Calculated properties

r²SCAN+SOC run on BaHf2O5 [C2/m], lead dopant on a barium site (PbBa) (12-fold site), substitution level 1/6 (remark: doubtful: it includes the strain energy of another functional's geometry) finished: substitution energy = 4.86 eV
MACE-MPA-0 (machine-learned potential) run on Ti3Ta4NbC4 [P3m1], hafnium dopant on a niobium site (HfNb), substitution level 1/4 finished: substitution energy = -0.20 eV
DFT-HSE06 run on ZrPdSi [Pnma], cadmium dopant on a palladium site (CdPd), substitution level 1/8 finished: substitution energy = 2.63 eV
DFT-r2SCAN run on AsOF [P21/c], P substituting for As, 1 in 8 (remark: doubtful: it includes the strain energy of another functional's geometry) finished: substitution energy = -0.88 eV